| compound | case | functional | remark | result |
|---|---|---|---|---|
| SiH(NMe2)3 adsorbed on bare GaAs(110) | coverage 0.74 per nm², intact | r²SCAN+rVV10 | - | E_def(surface) 0.41 eV; adsorbate deformation energy 0.65 eV; interaction term of the adsorption energy, with adsorbate and surface in their deformed geometries -2.08 eV; non-local van der Waals contribution to the adsorption energy -0.63 eV |
| hexafluorobutadiene adsorbed on Si(100)-(2×1), with one F on each dimer atom | coverage 0.85 per nm², intact | r²SCAN+rVV10 | at best metastable, as a reacted form is lower in r2SCAN+rVV10 | E_def(surface) 0.07 eV; adsorbate deformation energy 0.08 eV; interaction term of the adsorption energy, with adsorbate and surface in their deformed geometries -0.60 eV; non-local van der Waals contribution to the adsorption energy -0.35 eV |
| octafluorocyclobutane adsorbed on bare InP(110) | coverage 0.68 per nm², intact | r²SCAN+rVV10 | - | E_def(surface) 0.01 eV; adsorbate deformation energy 0.02 eV; interaction term of the adsorption energy, with adsorbate and surface in their deformed geometries -0.50 eV; non-local van der Waals contribution to the adsorption energy -0.32 eV |
| hexafluoroacetylacetone (enol) adsorbed on bare Al(111) | coverage 0.91 per nm², intact | r²SCAN+rVV10 | - | E_def(surface) 0.27 eV; adsorbate deformation energy 3.36 eV; interaction term of the adsorption energy, with adsorbate and surface in their deformed geometries -5.43 eV; non-local van der Waals contribution to the adsorption energy -0.48 eV |
| acetylacetone (enol) adsorbed on hydroxylated monoclinic ZrO2(001), with 7.5 bridging OH per nm² | coverage 0.93 per nm², intact | r²SCAN+rVV10 | at best metastable, as a reacted form is lower in r2SCAN+rVV10 | E_def(surface) 0.38 eV; adsorbate deformation energy 0.71 eV; interaction term of the adsorption energy, with adsorbate and surface in their deformed geometries -2.22 eV; non-local van der Waals contribution to the adsorption energy -0.38 eV |
| CH4 on α-cristobalite SiO2(101) with 4.9 Cl/nm² | coverage 0.61 per nm², intact | r²SCAN+rVV10 | - | E_def(surface) 0.00 eV; adsorbate deformation energy 0.00 eV; interaction term of the adsorption energy, with adsorbate and surface in their deformed geometries -0.14 eV; non-local van der Waals contribution to the adsorption energy -0.11 eV; zero-point energy change upon adsorption (ΔZPE) 0.04 eV; maximum adsorbate vibrational wavenumber (harmonic approximation) 3152 cm⁻¹ |
| AlMe2Cl adsorbed on bare diamond(100), with symmetric dimers (2×1) | coverage 0.99 per nm², intact | r²SCAN+rVV10 | partly dissociated, with a bond stretched by over 18%; at best metastable, as a reacted form is lower in r2SCAN+rVV10 | E_def(surface) 0.74 eV; interaction term of the adsorption energy, with adsorbate and surface in their deformed geometries -3.76 eV |
| MoCl5 adsorbed on aminated monoclinic HfO2(001), with 3.8 bridging NH2 and 3.8 bridging OH per nm² | coverage 0.95 per nm², intact | r²SCAN+rVV10 | partly dissociated, with a bond stretched by over 18%; the surface is metastable, as it has a lower form | E_def(surface) 2.22 eV; adsorbate deformation energy 3.37 eV; interaction term of the adsorption energy, with adsorbate and surface in their deformed geometries -7.56 eV; non-local van der Waals contribution to the adsorption energy -0.74 eV; zero-point energy change upon adsorption (ΔZPE) 0.04 eV; maximum adsorbate vibrational wavenumber (harmonic approximation) 420 cm⁻¹ |
| SiHCl3 on the fully Si–H terminated 4H-SiC(0001) surface | coverage 1.02 per nm², intact | r²SCAN+rVV10 | - | E_def(surface) 0.00 eV; adsorbate deformation energy 0.00 eV; interaction term of the adsorption energy, with adsorbate and surface in their deformed geometries -0.27 eV; non-local van der Waals contribution to the adsorption energy -0.23 eV; zero-point energy change upon adsorption (ΔZPE) 0.01 eV; maximum adsorbate vibrational wavenumber (harmonic approximation) 2296 cm⁻¹ |
| ZrCl4 on clean anatase TiO2(001) | coverage 0.78 per nm², intact | r²SCAN+rVV10 | the real surface's reconstruction is left out; the surface is metastable, as it has a lower form; a bond of the surface opens | E_def(surface) 2.63 eV; adsorbate deformation energy 2.98 eV; interaction term of the adsorption energy, with adsorbate and surface in their deformed geometries -9.71 eV; non-local van der Waals contribution to the adsorption energy -0.52 eV; zero-point energy change upon adsorption (ΔZPE) 0.04 eV; maximum adsorbate vibrational wavenumber (harmonic approximation) 419 cm⁻¹ |